Simulation summary

GeAs2S (Pmmn) | hybrid DFT (HSE06) | calculated min. direct gap: 0.51 eV
MgAs$_{2}$P$_{2}$ (P2$_{1}$/c, monoclinic) | hybrid DFT (HSE06) | calculated min. direct gap: 1.26 eV
VCu$_{3}$Te$_{3}$S (R3m, rhombohedral) | DFT (r2SCAN) | net spin moment: 0.00 Bohr magnetons per atom
CsClF$_{2}$ (R$\bar{3}$m, rhombohedral) | hybrid DFT (HSE06) | E$_{f}$: -1.70 eV per atom
BiThTe (P4/nmm) | optB86b-vdW | density: 10.15 g cm⁻³ | energy relative to competing phases: -31 meV atom⁻¹ | density of states at the Fermi energy: 0.52 per eV per atom
BiYTe$_{2}$ (Cmcm, orthorhombic) | DFT (r2SCAN) | spectral bandwidth of optical hyperbolicity: 0.00 eV | chroma √(a*² + b*²): 2 | color coordinate L*: 75 | a*: 2 | CIELAB b*: 0.00 | minimum plasma energy over polarizations: 0.68 eV
NbRbOI$_{4}$ (C2, monoclinic) | optB86b-vdW | net spin moment: 0.00 Bohr magnetons per atom
In2NbMoS4 (P-6m2) | rev-vdW-DF2 | density: 5.40 g cm⁻³ | density of states at the Fermi energy: 0.21 per eV per atom
InNaSBr$_{2}$ (C2/c, monoclinic) | r2SCAN+rVV10 | net spin moment: 0.00 Bohr magnetons per atom
Ge$_{2}$As$_{2}$Te$_{5}$ (P$\bar{3}$m1, trigonal) | optB86b-vdW | calculated min. direct gap: 0.36 eV
NbCoLiSe$_{4}$ (R3m, rhombohedral) | PBEsol with the coupling to phonons | electronic heat capacity coefficient γ$_{el}$: 17.81 mJ/(mol K²)
ordered Sr$_{0.5}$Ca$_{0.5}$Cu (P$\bar{6}$m2, hexagonal) | phonons alone in r2SCAN, at 300 K | electron mean free path λ at 300 K (r2SCAN): 16.1 nm
Li3AgTe4 (Pnma) | hybrid DFT (HSE06) | calculated band-gap energy: 1.59 eV
Be$_{3}$PtB (R3c, rhombohedral) | a learned potential, on a structure that the potential relaxed and DFT didn't | V$_{MLIP}$ (MLIP-relaxed geometry, not DFT-relaxed): 9.63 Å^3/atom | energy of formation ΔE$_{f}$ from a machine-learned interatomic potential at the geometry optimized with that potential rather than DFT: -0.081 eV per atom | machine-learned force field energy above the hull of competing phases (MLFF-optimised geometry, not optimised by DFT): 380 meV atom⁻¹
Hg$_{6}$PF$_{9}$Te$_{4}$ (R3, rhombohedral), gap: HSE06, wavelength: 589, thickness: 500 | r2SCAN with spin-orbit coupling, by independent particles and with the shift to HSE06's gap, where absorption reaches 1 per μm | photon energy at α = 1 × 10⁴ cm⁻¹ including spin-orbit coupling (SOC): 3.68 eV
Al$_{2}$OsTc (P4/mmm, tetragonal) | DFT (PBEsol) | density: 10.37 g cm⁻³ | density of states at the Fermi energy: 0.45 per eV per atom
Be$_{4}$SbI$_{5}$ (Pmm2, orthorhombic) | r2SCAN+rVV10 | calculated band-gap energy: 1.89 eV
ZnHg$_{2}$MgS$_{4}$ (P222$_{1}$, orthorhombic) | DFT (r2SCAN) | net spin moment: 0.00 Bohr magnetons per atom
Y$_{5}$CaAs$_{4}$ (P$\bar{3}$m1, trigonal) | DFT (r2SCAN) | net spin moment: 0.00 Bohr magnetons per atom
O3-VNaO$_{2}$ | r2SCAN+U (remark: the magnetic order is undecided) | net spin moment: 0.00 Bohr magnetons per atom
GaPtLi$_{2}$ (F$\bar{4}$3m, cubic) | DFT (r2SCAN) | imaginary part of the interband dielectric function averaged over 800–2500 nm: 24.1 | ⟨σ$_{abs}$⟩/V over the 700–1350 nm band for a small sphere in H₂O: 2.2 μm² per μm³ | ⟨σ$_{abs}$⟩/V over the 400–700 nm band for a small sphere in H₂O: 34.0 μm² per μm³
AgPO$_{3}$ (P2$_{1}$/c, monoclinic) | r2SCAN+rVV10 | calculated min. direct gap: 2.46 eV
Pt$_{4}$PaTh$_{2}$ (P$\bar{1}$, triclinic) | DFT (r2SCAN) | net transport spin polarization along the majority-spin direction: 0.0 % | ħω_p (minimum over directions): 1.93 eV | largest principal value of the plasma frequency tensor: 2.78 eV | ρ × λ: 25.3 10⁻¹⁶ Ω m² | resistivity × electron MFP, best axis: 18.2 10⁻¹⁶ Ω m² | resistivity–mean free path product along the least favorable axis: 33.2 10⁻¹⁶ Ω m²
CaGeO3 (R-3c) | DFT (r2SCAN) | r2SCAN high-frequency relative permittivity: 4.05
MoNbLiO$_{6}$ (R3, rhombohedral) | DFT (r2SCAN) | optical dielectric constant: 5.22 | lowest optical phonon frequency at Γ: 128 cm^-1 | frequency of the highest optical mode at the Γ point (LO–TO splitting included): 959 cm^-1 | mean wavenumber of the polar vibrational modes: 176 cm^-1
AlIr$_{2}$La (R$\bar{3}$m, rhombohedral) | DFT (r2SCAN) | atomic volume: 18.3 Å^3/atom
IrLuGe (Pnma, orthorhombic) | r2SCAN+rVV10, from the Fermi surface | average unscreened plasma frequency: 2.46 eV
Sr$_{2}$CO$_{6}$Se (P2$_{1}$/m, monoclinic) | DFT (r2SCAN) | density: 4.22 g cm⁻³ | energy relative to competing phases: 22 meV atom⁻¹ | cohesive energy of the solid: 5.31 eV per atom
LuAuO2 (R-3m) | DFT (r2SCAN) | E$_{f}$: -2.42 eV per atom
defect chalcopyrite Ga$_{2}$ZnS$_{4}$ (I$\bar{4}$, tetragonal) | hybrid DFT (HSE06) | calculated min. direct gap: 3.54 eV
TiHgO$_{3}$ (R$\bar{3}$c, rhombohedral) | r2SCAN+rVV10 | E$_{f}$: -2.16 eV per atom
CaNb2O6 (Aea2) | r2SCAN+rVV10 | net spin moment: 0.00 Bohr magnetons per atom